First-principles data

compound, case, method, remark, mean distance between terbium and its coordinating neighbours [Å], CN_eff(Tb), mean distance between scandium and its coordinating neighbours [Å], CN_eff(Sc)
TbScO3 with the ilmenite structure, "fully relaxed, space group R-3", r2SCAN+rVV10, not checked against measurements; the ilmenite-type cell's phonons weren't tested, 2.279, 5.8, 2.126, 5.9